Computed values

Formula, measured, Functional, Binding energy of the lowest direct exciton [eV], Refractive index at 589 nm with excitons
alpha-Na2CO3, Na2CO3 (phase not stated): refractive index = 1.535 (single listed value), G0W0+BSE, 1.900, 1.508